Simulation summary

r2SCAN run on Zn7WGe8As12P4 (P1) finished: shear modulus = 43 GPa, modulus of elasticity = 108 GPa
r2SCAN run on Fe2La2P2N (C2/m) finished: shear modulus = 58 GPa, modulus of elasticity = 146 GPa
r2SCAN run on BiInTa2O8 (P-1) finished: shear modulus = 69 GPa, modulus of elasticity = 180 GPa
r2SCAN run on InScS3 (I41md) finished: shear modulus = 25 GPa, modulus of elasticity = 66 GPa